## Fe3Co2Pt6Ni in Amm2, P = 3 GPa
r2SCAN results
density of electronic states g(E) within roughly 0.4 eV on either side of the Fermi level: 0.683 states/eV per atom
degree of spin polarisation around E_F: -54.04 %
max. atomic spin moment m_s: 3.271 μ_B

## La3Pt2O7 in I4/mmm
r2SCAN-L results
density of electronic states g(E) within roughly 0.4 eV on either side of the Fermi level: 0.129 states/eV per atom

## Cr2Pt9Cu in I4/mmm, I4/mmm order with 67% unlike pairs
vdW-DF2 results
density of electronic states g(E) within roughly 0.4 eV on either side of the Fermi level: 1.032 states/eV per atom
degree of spin polarisation around E_F: 33.04 %
max. atomic spin moment m_s: 2.438 μ_B

## ordered Sr2Ir2GaSn0.5Ge0.5 in I4mm
optB88-vdW results
density of electronic states g(E) within roughly 0.4 eV on either side of the Fermi level: 0.485 states/eV per atom

## TiCoSi in Pnma, uniaxial strain ∥ [100]: +2%, transverse dimensions constant
vdW-DF3-opt2 results
density of electronic states g(E) within roughly 0.4 eV on either side of the Fermi level: 0.763 states/eV per atom

## AgMnTiSe4 in C2/m, using the AgMnTiS4 cell parameters
r2SCAN results
density of electronic states g(E) within roughly 0.4 eV on either side of the Fermi level: 0.338 states/eV per atom
max. atomic spin moment m_s: 3.648 μ_B

## Au3Cu in P2_1/m
r2SCAN results
density of electronic states g(E) within roughly 0.4 eV on either side of the Fermi level: 0.276 states/eV per atom
relative total energy (Pmmn phase taken as zero): -5.16 meV per atom

## Au6Ge5 in C2/m, using the Au6Sn5 cell parameters
HSEsol results
density of electronic states g(E) within roughly 0.4 eV on either side of the Fermi level: 0.360 states/eV per atom

## TaTi3Se6Te2 in P-6m2
LDA results
density of electronic states g(E) within roughly 0.4 eV on either side of the Fermi level: 0.692 states/eV per atom

## ScNbN2 in P3m1
revTPSS results
density of electronic states g(E) within roughly 0.4 eV on either side of the Fermi level: 0.273 states/eV per atom

## Hf4GaC3 in P6_3/mmc
OFR2 results
density of electronic states g(E) within roughly 0.4 eV on either side of the Fermi level: 0.206 states/eV per atom

## Fe6Pt3PdNi2 in P4/mmm
r2SCAN results
density of electronic states g(E) within roughly 0.4 eV on either side of the Fermi level: 0.669 states/eV per atom
degree of spin polarisation around E_F: -58.56 %
max. atomic spin moment m_s: 3.236 μ_B

## Sn4TiSe8Te2 in P3m1
LAK results
density of electronic states g(E) within roughly 0.4 eV on either side of the Fermi level: 0.264 states/eV per atom

## Hf3Ta2WN6 in P3m1
r2SCAN-L results
density of electronic states g(E) within roughly 0.4 eV on either side of the Fermi level: 0.324 states/eV per atom

## Mn2Co21B6 in Fm-3m
r2SCAN results
density of electronic states g(E) within roughly 0.4 eV on either side of the Fermi level: 0.970 states/eV per atom
degree of spin polarisation around E_F: -55.19 %
max. atomic spin moment m_s: 3.487 μ_B

## IrNi3Ag6Al2 in P3m1, on the lattice of IrNi3Cu6Al2
PBEsol results
density of electronic states g(E) within roughly 0.4 eV on either side of the Fermi level: 0.439 states/eV per atom